Computed values

| Formula | Space group | Case | Theory | Average volume per atom [Å^3/atom] |
|---|---|---|---|---|
| Co1 Fe5 Ni1 | R3m, #160 | - | MACE-MPA-0 (machine-learned potential) | 11.6 |
| Ge1 Si1 Ti2 | C2/m, #12 | under biaxial strain of -1% in the (100) plane | PET-OMat-S (machine-learned potential) | 15.3 |
| Ga1 In3 Se4 | R3m, #160 | - | r2SCAN+D3(BJ) | 28.2 |
| Al2 Co1 Ti2 | R3m, #160 | - | EAM (force field) | 16.1 |